First-principles data

Q: What does r2SCAN+rVV10 give for N2H4 adsorbed on bare β-Ga2O3(010) (coverage 0.73 per nm², intact) (remark: the surface is metastable, as it has a lower form)?
A: The shortest bond from adsorbate N to surface Ga is 2.08 Å, the smallest H-acceptor separation among adsorbate-donated N-H···O hydrogen bonds is 2.01 Å, the largest N-H bond length change upon adsorption is 0.024 Å and the largest Δr(N–N) upon adsorption is 0.016 Å.

Task: estimate the r2SCAN+rVV10 result for the NH2/GaN(10-10) adsorption system with a bare substrate (coverage 1.01 × 10¹⁴ cm⁻², molecular state).
Answer: shortest bond from adsorbate N to surface Ga 2.01 Å and largest N-H bond length change upon adsorption -0.010 Å

Q: What does r2SCAN+rVV10 give for N2H4(ads) on a-InGaZnO4, OH site density 6.9 /nm² (coverage 0.86 × 10¹⁴ cm⁻², molecular state) (remark: one small patch, and a learned potential made the glass; the surface is metastable, as it has a lower form)?
A: The shortest bond from adsorbate N to surface Ga is 2.12 Å, the smallest H-acceptor separation among adsorbate-donated N-H···O hydrogen bonds is 2.06 Å, the largest N-H bond length change upon adsorption is 0.011 Å and the largest Δr(N–N) upon adsorption is 0.009 Å.